| Formula | Space group | System | Method | Result |
|---|---|---|---|---|
| F1 H2 Mg1 Rb1 | #123 | +1.5% strain applied along the [110] axis | DFT-r2SCAN | lattice constant a 4.110 Å; lattice constant c 4.081 Å; density 3.151 g/cm³; mean distance to the nearest neighbour 2.215 Å; shortest distance from F to its first shell of neighbours 2.040 Å; longest distance from F to its first shell of neighbours 2.040 Å |
| MgZn2O3 | I4/mmm | +1.6% biaxial strain in the (001) plane | DFT-r2SCAN | lattice constant a 3.057 Å; lattice constant c 12.55 Å; density 5.750 g/cm³; mean distance to the nearest neighbour 2.088 Å; shortest distance from Zn to its first shell of neighbours 2.098 Å; longest distance from Zn to its first shell of neighbours 2.161 Å |
| As1 Rb1 S2 | #9 | biaxial ε$_{∥}$ = +1%, (010) plane | DFT-r2SCAN | lattice constant a 13.26 Å; lattice constant b 6.567 Å; lattice constant c 6.305 Å; density 2.846 g/cm³; mean distance to the nearest neighbour 2.474 Å; shortest distance from Rb to its first shell of neighbours 3.254 Å |
| Ca2 La1 Nb1 O6 | #146 | - | DFT-r2SCAN | lattice constant a 5.771 Å; lattice constant c 14.96 Å; density 4.708 g/cm³; mean distance to the nearest neighbour 2.101 Å; shortest distance from Nb to its first shell of neighbours 1.951 Å; longest distance from Nb to its first shell of neighbours 2.085 Å |